Formula  System  Theory  Remark  Defect level for the vertical transition from charge 0 to -1, measured from the silicon valence band edge [eV]  Reorganisation energy released in charge state -1 after vertical charge transition from 0 [eV]  Defect level for the vertical transition from charge -1 to 0, measured from the silicon valence band edge [eV]  Reorganisation energy released in charge state 0 after vertical charge transition from -1 [eV]  ΔQ (0/-1) [amu^½ Å]
missing Si atom close to the SiO<sub>2</sub>/Si(111) heterointerface  4.7 Å into the Si from interface 2, at a site bonded to 4 Si  HSE06  one site in one model; this method missed its lab check  1.06  0.20  0.68  0.17  2.5